{"compound": "underdense amorphous InGaZnO4 of density 5.53 g/cm³", "system": "Ga atom (bonded to 4 O; 3.95 Å from the defect) at an O vacancy (charge +2; the missing O was bonded to 1 Ga and 3 Zn; nearest metals Ga at 2.3 Å, Zn at 2.6 Å, Zn at 3.1 Å, Zn at 3.5 Å and Ga at 3.6 Å)", "method": "DFT (r2SCAN)", "remark": "such values missed their lab check; a learned potential made the glass", "C_Q(⁷¹Ga) [MHz]": 26.5, "electric-field-gradient (EFG) asymmetry η": 0.24}